DFT results

crystal & space group & case & theory & remark & result & experiment \\
\hline
TaSn$_{2}$S$_{4}$Se$_{2}$ & P3m1 & - & r²SCAN-L & - & DOS within ~0.2 eV of E$_{F}$ 0.306 states/eV per atom & - \\
CrHfF$_{6}$ & I4/mmm & - & r2SCAN & doubtful & electron effective mass 1.41 m0 & - \\
AlSI & P2$_{1}$/m & - & rev-vdW-DF2 & - & computed smallest direct gap 1.424 eV & - \\
Pb$_{2}$Cd$_{3}$SeTe$_{4}$ & Cm & - & evGW0@r²SCAN & - & computed energy gap 1.70 eV & - \\
Cd$_{3}$SSe$_{2}$ & P3m1 & - & HSE06 & - & computed smallest direct gap 1.537 eV; hole effective mass m$_{h}$* harmonically averaged over directions 0.349 m0 & - \\
MgBi$_{2}$O$_{6}$ & C2/m & - & r2SCAN & - & ρ$_{calc}$ 8.261 g/cm^3; average nearest-neighbor distance ⟨d$_{NN}$⟩ 2.075 Å; cell length a 12.34 Å; lattice parameter b 3.514 Å; unit-cell parameter c 5.484 Å; conventional-cell β 114.4 ° & - \\
YAuO$_{2}$ & P6$_{3}$/mmc & under uniaxial strain of -3% in the [11$\bar{2}$0] direction & AM05 & - & hole effective mass m$_{h}$* harmonically averaged over directions 0.708 m0 & - \\
VNiGe & P$\bar{6}$m2 & - & PBEsol & - & mean atomic volume 12.5 A^3/atom & - \\
Fe$_{7}$Pd$_{2}$ & P$\bar{3}$m1 & - & SOGGA11 & - & magnetization M 2.22 μ_B/atom & - \\
Co$_{5}$Ni$_{3}$Mn$_{2}$ & Amm2 & - & SevenNet-l3i5 (machine-learned potential) & - & lowest Γ-point phonon frequency excluding acoustic modes (imaginary reported as negative) 76.65 1/cm & - \\
FeRh3 & P63/mmc & - & r2SCAN & not the ground state & DOS within ~0.2 eV of E$_{F}$ 1.039 states/eV per atom; spin polarisation in the vicinity of the Fermi level -7.16 %; largest atomic spin magnetic moment 3.412 μB & - \\
Mg2ZnCdO4 & P1 & Cm order & RPA@r²SCAN & - & E − E(C2/m ordering) 3.311 meV per atom & - \\
MgCu$_{2}$SiSSe$_{3}$ & Cm & Cm ordering, 67% unlike pairs & HSE06 & - & cell length a 7.941 Å; lattice parameter b 7.970 Å; unit-cell parameter c 6.672 Å; ρ$_{calc}$ 4.359 g/cm^3; average nearest-neighbor distance ⟨d$_{NN}$⟩ 2.283 Å & - \\
RbIr$_{3}$O$_{6}$ & C2/m & - & PET-OMat-S (machine-learned potential) & - & G$_{VRH}$ 29.65 GPa; modulus of elasticity (Hill average) 75.36 GPa; ν (Hill average) 0.271; aggregate compressional wave velocity V$_{P}$ 3.584 km s⁻¹; v$_{t}$ (polycrystal) 2.010 km s⁻¹; elastic-constant Debye temperature T$_{D}$ 258.2 K & - \\
BaSbO$_{3}$ & C2/m & +2.25% strain along the [001] axis, no transverse cell relaxation & r2SCAN & doubtful & hole effective mass m$_{h}$* harmonically averaged over directions 0.628 m0 & - \\
MnPt6In & P4/mmm & - & PET-OMat-S (machine-learned potential) & - & G$_{VRH}$ 52.42 GPa; modulus of elasticity (Hill average) 143.8 GPa; second-order elastic constant C$_{11}$ 230.7 GPa; second-order elastic constant C$_{12}$ 160.7 GPa; second-order elastic constant C$_{13}$ 164.8 GPa; second-order elastic constant C$_{33}$ 231.4 GPa & - \\
Mn$_{2}$W$_{7}$ & P$\bar{3}$m1 & - & PET-OMat-S (machine-learned potential) & - & ΔE$_{f}$ 0.11 eV per atom & - \\
BaSrPbF6 & Imm2 & -2% uniaxial strain along [100] & HSE06 & - & cell length a 4.158 Å; lattice parameter b 6.027 Å; unit-cell parameter c 12.77 Å; ρ$_{calc}$ 5.669 g/cm^3; average nearest-neighbor distance ⟨d$_{NN}$⟩ 2.549 Å; min. Sr–1NN distance 2.535 Å & - \\
C$_{2}$H$_{6}$Zn & P2$_{1}$/c & pressurized to 1 GPa & rVV10 & doubtful & hole effective mass m$_{h}$* harmonically averaged over directions 1.821 m0 & - \\
V2RhPt & Cmmm & - & rev-vdW-DF2 & - & computed energy gap 0.00 eV & - \\
SrSc$_{2}$HfO$_{6}$ & R$\bar{3}$ & - & r2SCAN & - & G$_{VRH}$ 72.16 GPa; modulus of elasticity (Hill average) 185.3 GPa; second-order elastic constant C$_{11}$ 267.5 GPa; second-order elastic constant C$_{12}$ 111.0 GPa; second-order elastic constant C$_{13}$ 74.12 GPa & - \\
NiAl$_{2}$ & C2/m & (100) plane strained biaxially by -0.75% & rSCAN & - & computed energy gap 0.00 eV & - \\
ZnAl2B6 & P6/mmm & on the lattice of MgAl2B6 & HSE06 & - & computed energy gap 0.00 eV & - \\
HfZrPdS$_{6}$ & P1 & (010) plane strained biaxially by -2% & WC & - & computed energy gap 0.44 eV & - \\
PtS & P63mc & - & PET-OMat-S (machine-learned potential) & - & ΔE$_{f}$ 0.00 eV per atom & PtS (cooperite, P42/mmc): formation enthalpy -81.6 kJ/mol, or -0.423 eV/atom \\
NiAs-type IrSn & - & pressurized to 12 GPa & r²SCAN+rVV10 & - & DOS within ~0.2 eV of E$_{F}$ 0.336 states/eV per atom; ⟨v$_{F}$⟩ 8.970 10⁵ m/s & - \\
Na2TiF6 & P-31m & - & PET-MAD-S 1.6+D3(BJ) (machine-learned potential) & - & G$_{VRH}$ 27.30 GPa; modulus of elasticity (Hill average) 70.01 GPa; second-order elastic constant C$_{11}$ 78.09 GPa; second-order elastic constant C$_{12}$ 32.64 GPa; second-order elastic constant C$_{13}$ 43.53 GPa; second-order elastic constant C$_{33}$ 91.27 GPa & - \\
Ga4NbO8 & C2/m & - & PBEsol & - & ΔE$_{f}$ -2.11 eV per atom & - \\
CaZn$_{2}$O$_{3}$ & P3m1 & pressurized to 12 GPa & LDA & - & mean atomic volume 11.9 A^3/atom & - \\
Sc$_{3}$Ag$_{3}$VS$_{8}$ & R$\bar{3}$m & - & HSE06 & - & computed energy gap 0.00 eV & - \\
C$_{10}$H$_{6}$Te$_{2}$ & P$\bar{1}$ & - & HSE06+D3 & - & computed smallest direct gap 2.908 eV; hole effective mass m$_{h}$* harmonically averaged over directions 2.233 m0 & - \\
CrFe$_{2}$Co & I$\bar{4}$m2 & in the CrFe$_{2}$Rh lattice & BEEF-vdW & doubtful & magnetization M 0.84 μ_B/atom & - \\